First-principles data

r2SCAN+U+rVV10 run on LiCuO (I4/mmm) finished: calculated lowest direct bandgap = 2.47 eV
HSE06 hybrid DFT run on Ag2In2SeS3 (C2) finished: calculated lowest direct bandgap = 1.34 eV
HSE06 hybrid DFT run on tetragonal Li2PbGeS4 (I-42m, #121) finished: calculated lowest direct bandgap = 3.09 eV, calculated band gap including spin-orbit coupling = 2.14 eV; vs experiment: band gap = 2.41 eV (tetragonal)
HSE06 hybrid DFT run on rhombohedral CdGa4Sb4Se (R3m, #160) finished: calculated lowest direct bandgap = 0.71 eV
PBE0 run on monoclinic HfSnO4 (P2/c, #13) finished: calculated lowest direct bandgap = 6.05 eV, mass density = 8.29 g/cm³, decomposition energy ΔE_d (compound minus competing phases) = 28 meV per atom
r2SCANh run on monoclinic monocalcium aluminate (P2_1, #4) finished: calculated lowest direct bandgap = 5.97 eV, mass density = 2.96 g/cm³, decomposition energy ΔE_d (compound minus competing phases) = 18 meV per atom; vs experiment: CaAl2O4 (P21/c): density = 2.98 g/cm³ (printed as relative density)
HSE06 hybrid DFT run on orthorhombic BaSb2O(BO3)2 (Cmcm, #63) finished: calculated lowest direct bandgap = 4.71 eV
HSE06 hybrid DFT run on DyAgO2 (R-3m) (remark: 4f levels left out) finished: calculated lowest direct bandgap = 4.33 eV
r2SCAN+rVV10 run on CdBe4Te5 (I-4m2) finished: calculated lowest direct bandgap = 2.10 eV
HSE06 hybrid DFT run on Tm2O2S (P-3m1) (remark: 4f levels left out) finished: calculated lowest direct bandgap = 4.25 eV
HSE06 hybrid DFT run on trigonal nickel chlorostannate (P-31c, #163) finished: calculated lowest direct bandgap = 4.11 eV, calculated band gap including spin-orbit coupling = 4.09 eV
HSE06 hybrid DFT run on orthorhombic Ca3Sn2O7 (Cmc2_1, #36) finished: calculated lowest direct bandgap = 4.52 eV, mass density = 5.00 g/cm³, decomposition energy ΔE_d (compound minus competing phases) = 22 meV per atom
r2SCAN0 run on hexagonal NaCaP (P-62m, #189) finished: calculated lowest direct bandgap = 2.99 eV, mass density = 2.31 g/cm³, decomposition energy ΔE_d (compound minus competing phases) = 27 meV per atom
r2SCAN+U+rVV10 run on ilmenite-type CuVO3 (R-3, #148) finished: calculated lowest direct bandgap = 1.10 eV
HSE06 hybrid DFT run on tetragonal Y4Si2O7S3 (I4_1/amd, #141) finished: calculated lowest direct bandgap = 3.53 eV; vs experiment: band gap = 3.6 eV (approximate)
HSEsol run on Ca3MgSe4 (P4/mmm) finished: calculated lowest direct bandgap = 2.83 eV, calculated band gap including spin-orbit coupling = 2.68 eV, mass density = 3.95 g/cm³, decomposition energy ΔE_d (compound minus competing phases) = 33 meV per atom